DFT results

HSE06 run on Ba3Hf2S7 [I4/mmm], (101) surface, ending in half a plane of Ba over S, from the bulk band edges finished: electron affinity χ = 3.45 eV
HSE06 run on Li₁₆Ta₂ON₈ (10-14) [#148], Li₂N termination above Li, from the bulk band edges finished: electron affinity χ = -0.05 eV
r2SCAN+rVV10 run on Ba₃Cd₂As₄ (0 1 0) [#12], Ba₃Cd₂As₄ termination above Ba₃Cd₂As₄ finished: outward displacement of the outermost Cd atoms relative to the slab centre = -0.02 angstrom
r2SCAN run on HoBi₂O₄Br (1 0 2) [#123], O termination above O and Bi, from the bulk band edges (remark: 4f levels left out) finished: ionization energy = 5.96 eV
r2SCAN with HSE06 band edges run on TiO₂(B), titanium-site gallium (Ga_Ti), 4i site at (0.19, 0, 0.78), under the growth conditions most favorable for the defect (remark: further charges may be stable) finished: E_f(q = 0, EF = E_VBM) = 1.88 eV, E_f(q = -1, EF = E_VBM) = 2.97 eV
HSE06 run on Tb₃ONSe₂ [#12], nitrogen-site sulfur (S_N) (remark: 4f levels left out) finished: transition level ε(+1/0) measured from the VBM = 2.88 eV, transition level ε(+1/0) measured down from the CBM = 0.06 eV
HSE06 run on Sr₂MgBiSb [#36], bismuth-site carbon (C_Bi) (remark: further charges may be stable) finished: transition level ε(0/-1) measured from the VBM = 0.40 eV, transition level ε(0/-1) measured down from the CBM = 0.78 eV
HSE06 run on KVO2(SO4)·3H2O [P21], (100) surface, ending in O over H, 2 O and S, from the bulk band edges finished: electron affinity χ = 4.14 eV
HSE06 run on AgZn2AlTe4 [I-42m], (101) surface, ending in half a plane of Ag over Te, from the bulk band edges finished: ionization energy = 5.57 eV
r2SCAN+U run on Rb₂NaCoF₆ (0 0 1) [#71], F termination above 2 Rb, from the bulk band edges finished: electron affinity χ = 4.02 eV
HSE06 run on GaN, vacancy–silicon complex (V_N–Si_Ga) (remark: Si_Ga–v_N(+4) may not be converged) finished: complex binding energy for p-type limit, EF = Ev (energy released on pairing) = -1.47 eV
r2SCAN run on YBi15O24 [Pm], (112) surface, ending in 4 O over Bi and, on the other side, ending in YO4 over Bi7O4 finished: surface energy averaged over both terminations = 0.39 J/m2, mean direction-averaged surface stress (tensile positive) = -0.3 N/m